DFT results

otherwise hydrogen-terminated Si(110) surface, reaction GeH4(g) → GeH3* + H* (dissociative adsorption) at two top atoms that face each other across a trough (bare Si and bare Si), cell cross-section 1.25 nm² parallel to the surface
functional: r2SCAN+rVV10
remark: the saddle may be that of another motion
Ge-Si distance at the transition state (a bond that the reaction forms): 3.48 Å
H-Si distance at the transition state (a bond that the reaction forms): 1.72 Å
Ge-H distance at the transition state (a bond that the reaction breaks): 1.66 Å
lower bound on the transition state's imaginary frequency: 49 cm-1